Calculated properties

BEEF-vdW gives Hf$_{2}$PdAg (Fm$\bar{3}$m) an energy of formation of -0.19 eV/atom.

DFT (PBEsol) gives ScSnTe (P4/nmm) (-1% (001) biaxial strain) a density of states within about 0.2 eV of the Fermi level of 0.479 states/eV per atom, an energy relative to the unstrained cell of 2.399 meV/atom and a mean in-plane stress, positive in tension of -1.717 GPa.

r2SCAN meta-GGA predicts that K$_{2}$Ca$_{2}$BiAs (P4mm) (+1.5% (001) biaxial strain) has a strain normal to the (001) plane of -1.304 %.

SCAN+rVV10 gives Sb$_{4}$AlP$_{4}$As (I$\bar{4}$m2) (constrained to the In$_{4}$AlP$_{4}$As lattice) (remark: doubtful) a density of states within about 0.2 eV of the Fermi level of 0.390 states/eV per atom.

DFT-LDA gives MgHe$_{2}$TiF$_{6}$ (Fm$\bar{3}$m) a shear modulus (Hill average) of 47.01 GPa, a Young's modulus (Hill average) of 120.9 GPa, an elastic constant C11 of 230.4 GPa, an elastic constant C12 of 25.59 GPa and an elastic constant C44 of 26.22 GPa.

rVV10 predicts that Nb3ReS8 (R3m) has a mean electron mass of 1.39 m_e.

mBJ predicts that CdHe$_{2}$SnF$_{6}$ (Fm$\bar{3}$m) (remark: doubtful) has a hole mass (harmonic mean over directions) of 1.221 m_e.

HSE12s gives CuPN$_{2}$ (I$\bar{4}$2d) a computed band gap of 3.60 eV.

WC gives TaPt (P4/mmm) (remark: doubtful: it includes the strain energy of another functional's geometry) an energy of formation of -0.67 eV/atom.

HSE06 hybrid DFT gives RbKCaPbO$_{4}$ (P2/m) a computed band gap of 2.47 eV.

DFT (PBEsol) gives YInSe$_{2}$ (R3m) (remark: doubtful: it relaxed to a cell whose proportions differ from the given one's by over 8%) a volume of 27.3 Å³/atom.

DFT (PBEsol) predicts that NiIr$_{3}$ (Pm$\bar{3}$m) (remark: without LO-TO splitting) has a top optical phonon of 210 cm-1.